| Crystal | Symmetry | Case | experiment | Method | Formation energy per atom [eV per atom] |
|---|---|---|---|---|---|
| trigonal TiMo₃Sn₂ | P3m1 | - | - | r²SCAN | -0.1 |
| monoclinic Li₂Zn₆FeAlO₈(CO₃)₂ | Pc | - | - | r2SCAN+U | -1.9 |
| orthorhombic WFeB | Pnma | non-spin-polarized | - | r²SCAN | -0.2 |
| 2H alpha-indium(III) selenide | - | - | In2Se3 (SOL-A): formation enthalpy -78 kcal/mol (298 K) | r2SCANh | -0.7 |